O-covered GaAs(110) at a coverage of 8.9 O atoms/nm², starting from the clean surface, removal of one surface atom as Ga(g), 1.35 nm² surface cell; rev-vdW-DF2//r²SCAN+rVV10 (remark: not checked against measurements; a rebuilt layer, which a real surface needn't reach; an upper bound); E_removal (easiest site found, any ligands from the surface): 4.65 eV
alpha-aluminium oxide, substitutional F impurity at the O site adjacent to a substitutional Y impurity at the Al site (F_O–Y_Al), charge-state-specific ground-state geometry; HSE (remark: not checked against measurements); relaxation volume at charge -1, Fermi level at the top of the valence band: 18.7 Å3; V_rel (q = -1, EF = CBM): 10.5 Å3; slope of defect formation energy vs. (001) biaxial tensile strain, charge state -1, Fermi level at VBM: -724 meV/%; lowest slope of formation energy vs. tensile strain among defect orientations, uniaxial stress along [100], charge -1, Fermi level at the valence band maximum: -297 meV/%; upper limit over orientations of the formation energy vs. tensile strain slope, uniaxial stress along [100], charge -1, Fermi energy at the valence band edge: -185 meV/%
polar orthorhombic (Pca21) Hf₀.₅Zr₀.₅O₂ with Mg on 6.25% of the cation sites and compensating vacancies on 3.12% of the O sites, lattice-matched to the polar phase's (111) plane under 0% biaxial strain, own minimum-energy orientation, cation disorder from a single Hf₁₅Zr₁₅Mg₂O₆₂ SQS; r²SCAN+rVV10 (remark: not checked against measurements); shortest lattice parameter of the pseudocubic cell: 5.051 angstrom; middle pseudocubic lattice parameter: 5.064 angstrom; longest pseudocubic axis: 5.229 angstrom
otherwise clean InN(101̄0) surface, reaction CH3* → CH2* + H* (decomposition of an adsorbed fragment; the group's H moves to a surface N atom that is three or more bonds from its site, and its C atom bonds to a surface In atom that is two bonds from its site) at two bonded surface atoms (In-CH3 and N-H), 1.61 nm² surface cell; r²SCAN+rVV10 (remark: not checked against measurements); energy change of the reaction: 0.17 eV; E_rxn to the product, at the best site located: -0.75 eV
gas-phase dissociative ionization e⁻ + BMe3(PMe3) → BMe2(PMe3)⁺ + CH3 + 2 e⁻; r²SCAN-D4//ωB97X-D3(BJ) (remark: not checked against measurements); minimum energy thermochemically required for the reaction at 0 K: 8.14 eV
free-standing HfO₂ slab (parent phase: tetragonal P42/nmc, orientation: (101), cation layers: 5), indexing cell 3.6 Å × 3.6 Å × 5.2 Å, O-to-NH substitution density of 4 per 45 Å² per side; PBEsol on r²SCAN+rVV10 geometries (remark: not checked against measurements; the bare film is only metastable; it may have no barrier to the lower form; only metastable); formation energy per NH replacing one O of the pristine slab, using NH₃ and producing H₂O (negative if favorable): 1.036 eV
CH₃OH* dissociation to CH₂OH* and H* on the Ru(101̄5) surface with 1.8 preadsorbed EtCp ligands per nm², surface cell area 1.69 nm²; r²SCAN+rVV10//rev-vdW-DF2 (remark: the same calculation in rev-vdW-DF2 missed its lab check on clean surfaces' barriers); reaction barrier measured from the adsorbed reactant: 0.59 eV; reverse barrier referenced to the products adsorbed separately: 1.12 eV
dimerized Si(100) (2×1) with a monolayer of F, one on each dimer atom, surface Si atom (bonded to F and 2 Si, and to F of the adsorbate; 1.5 Å below the adsorbate-free surface's top heavy atom) beside reacted ClF3 (split into Cl (on Si) and 3 × F (on Si)), coverage 0.85 × 10¹⁴ cm⁻²; r²SCAN+rVV10 (remark: other products may be lower); length of the Si–F bond: 1.60 angstrom; Si-Si bond distance: 2.34 angstrom; r(Si_surf–F_ads): 1.58 angstrom